First-principles data

beta-nickel pyrophosphate, (110) surface, 5.0 Å thick film by DFT-PBEsol (remark: not the ground state) => maximum atom-resolved spin moment 1.562 Bohr magnetons
InCu3O2 (Pccm), neutral Cu-on-In antisite, 24-atom cell by DFT-r2SCAN => mean outward displacement of first-shell atoms from the defect site -0.398 angstrom, largest atomic shift in the host crystal 0.436 angstrom
intermetallic IrCo2Pt (R-3m), (11-20) surface, 13.2 Å thick film by DFT-r2SCAN => surface energy 2.25 J m⁻²
wolframite-type indium vanadate (P2/c), Zr at the In position (Zr_In), 1 out of 4 by DFT-PBEsol => M_tot per cell 1 Bohr magnetons, maximum atom-resolved spin moment 0.248 Bohr magnetons
intermetallic ScPd2Ag (P4/mmm), Cd at the Ag position (CdAg), 1 out of 8 by DFT-HSE06 => density of states within about 0.4 eV of the Fermi energy 0.433 states/eV per atom
ordered Ga0.8Al0.2Sb (I-4), neutral Al-on-Sb antisite (AlSb) (next to 4 Ga), 30-atom simulation cell by DFT-r2SCAN => mean outward displacement of first-shell atoms from the defect site -0.130 angstrom, largest atomic shift in the host crystal 0.143 angstrom
intermetallic CaMg2Cu4 (I4/mmm), (100) surface, 9.9 Å thick film by DFT-r2SCAN => WF 3.99 eV
SnGe5Se3Te3 (Cm) by SCAN+rVV10 (remark: doubtful: it includes the strain energy of another functional's geometry) => ΔEf -0.13 eV atom⁻¹